Simulation summary

| compound | system | method | remark | Zn 1s binding energy shift in the initial-state approximation, relative to the Zn mean in the pristine film [eV] | ΔEB(Zn 1s, initial state) with respect to the same site in the defect-free cell [eV] |
|---|---|---|---|---|---|
| In-Zn-O in the amorphous phase (In:Zn at. ratio 1:3) | Zn atom (neighbours O at 1.86, 1.87 and 1.94 Å; nearest metal Zn at 3.03 Å; 2.13 Å from the defect) at an O vacancy (charge +2; the missing O was bonded to 1 In and 3 Zn; nearest metals Zn at 2.1 Å, Zn at 2.1 Å, In at 2.5 Å, Zn at 2.8 Å and In at 3.3 Å) | r2SCAN meta-GGA | not checked against measurements; a learned potential made the glass; without the cell's charged background, about 0.2 eV higher per unit of positive charge; with the core hole its sign may differ | 1.03 | 0.78 |